First-principles data

Compound & Case & Functional & Remark & Mean energy of the third-lowest majority-spin Hf d level in the conduction band above the valence band edge [eV] & Bottom of the third-lowest majority-spin Hf d level in the conduction band (above the valence band edge) [eV] & Top of the third-lowest majority-spin Hf d level in the conduction band (above the valence band edge) [eV] & Filling of the third-lowest majority-spin Hf d level in the conduction band [%] & Share on Hf of the third-lowest majority-spin Hf d level in the conduction band [%] \\
\hline
GaAs (F-43m) with Hf on 6.25% of the Ga sites (1.4×10²¹ cm⁻³) & periodic array of neutral dopants, at the undoped r2SCAN lattice, no spin-orbit coupling & HSE06 on r²SCAN geometries & not checked against measurements & 2.27 & 2.27 & 2.27 & 0.0 & 39 \\